Simulation summary

Task: estimate the r2SCAN meta-GGA result for Ti4CoAlN2 in P-6m2 (-3% uniaxial strain along [0001]).
Answer: unit cell dimension a 2.974 Å, c-axis length 12.67 Å, mass per unit volume 5.228 g/cm^3, avg. NN distance rNN 2.216 Å, shortest Ti nearest-neighbour distance 2.069 Å and maximum first-shell bond length around titanium 2.098 Å

Q: What does DFT-LDA give for B1 sodium fluoride?
A: The unit cell dimension a is 4.523 Å, the mass per unit volume is 3.014 g/cm^3 and the avg. NN distance rNN is 2.261 Å.
In experiments on it, a = 4.64 Å (rock salt) and the density is 2.78 g/cm³ (villiaumite).

Task: estimate the PBE+U result for Cs2RbCrF7 in Cmmm.
Answer: unit cell dimension a 11.78 Å, cell parameter along the b axis 12.32 Å and c-axis length 6.167 Å

Task: estimate the rev-vdW-DF2 result for ScGe2SbTe5 in P3m1 (at 2 GPa).
Answer: unit cell dimension a 4.157 Å, c-axis length 16.82 Å, mass per unit volume 6.268 g/cm^3, avg. NN distance rNN 2.902 Å, shortest Te nearest-neighbour distance 2.867 Å and maximum first-shell bond length around tellurium 3.225 Å

Task: estimate the GGA-PBEsol result for HfZrN in Cmmm (-2.4% (100) biaxial strain).
Answer: unit cell dimension a 7.572 Å, cell parameter along the b axis 7.430 Å, c-axis length 3.169 Å, mass per unit volume 10.57 g/cm^3, avg. NN distance rNN 2.203 Å and shortest N nearest-neighbour distance 2.194 Å

Task: estimate the GGA-PBEsol result for ordered Hf0.5Ti0.5N in P4/mmm (P = 5 GPa).
Answer: unit cell dimension a 3.076 Å, c-axis length 4.342 Å, mass per unit volume 10.28 g/cm^3, avg. NN distance rNN 2.171 Å, shortest Ti nearest-neighbour distance 2.171 Å and maximum first-shell bond length around titanium 2.175 Å

Q: What does GGA-PBE give for WPt in P4/mmm (-4.5% uniaxial strain parallel to [110])?
A: The unit cell dimension a is 2.716 Å, the c-axis length is 4.200 Å, the mass per unit volume is 20.36 g/cm^3, the avg. NN distance rNN is 2.716 Å, the shortest Pt nearest-neighbour distance is 2.716 Å and the maximum first-shell bond length around platinum is 2.893 Å.

Task: estimate the GGA-PBE result for zinc-blende gallium mononitride.
Answer: unit cell dimension a 4.552 Å, mass per unit volume 5.895 g/cm^3 and avg. NN distance rNN 1.971 Å
Experiment gives it a = 4.52 Å (3C, 298 K) and a density of 6.095 g/cm³ (zincblende).

Task: estimate the GGA-PBE result for Nb2WVO8 in C2/m (+0.8% (100) biaxial strain) (remark: not the ground state).
Answer: unit cell dimension a 9.621 Å, cell parameter along the b axis 5.903 Å, c-axis length 4.880 Å, mass per unit volume 6.575 g/cm^3, avg. NN distance rNN 1.994 Å and shortest O nearest-neighbour distance 1.967 Å

Q: What does PBE+U give for Eu4YGa15 in R-3m?
A: The unit cell dimension a is 6.397 Å and the c-axis length is 36.36 Å.

Task: estimate the GGA-PBE result for ordered Ga0.5Al0.5N in P3m1 (-2% (0001) biaxial strain).
Answer: unit cell dimension a 3.109 Å, c-axis length 15.56 Å, mass per unit volume 4.769 g/cm^3, avg. NN distance rNN 1.907 Å, shortest Ga nearest-neighbour distance 1.925 Å and maximum first-shell bond length around gallium 1.978 Å

Task: estimate the PBE+D3(BJ) result for NbReSe2Te2 in P-6m2 (P = 3 GPa).
Answer: unit cell dimension a 3.429 Å, c-axis length 12.57 Å, mass per unit volume 8.978 g/cm^3, avg. NN distance rNN 2.638 Å and average Re-site bond length (6 nearest neighbors) 2.523 Å